{"formula": "TiSi", "sg": "No. 62", "case": "Ti-on-Si antisite (Ti_{Si})", "xc": "r2SCAN + dilute-defect thermodynamics with r2SCAN vibrations", "remark": "not checked against measurements; uses lower magnetic states in which it wasn't relaxed", "log10 ceq (per lattice site) at 400 °C, stoichiometric composition": -23.6, "log10 of the equilibrium defect site fraction (per lattice site) at 400 °C, 0.2 at.% Si excess": -46.1, "log10 of the equilibrium defect site fraction (per lattice site) at 400 °C, 0.2 at.% Ti excess": -2.7}
{"formula": "NbSi2", "sg": "No. 180", "case": "native Nb interstitial (Nb_{i}), Nb-Si dumbbell on the Si site, approximately along ⟨2-12⟩", "xc": "r2SCAN + dilute-defect thermodynamics with r2SCAN vibrations", "remark": "not checked against measurements", "log10 ceq (per lattice site) at 400 °C, stoichiometric composition": -41.0, "log10 of the equilibrium defect site fraction (per lattice site) at 400 °C, 0.2 at.% Nb excess": -26.4, "log10 of the equilibrium defect site fraction (per lattice site) at 400 °C, 0.2 at.% Si excess": -54.8}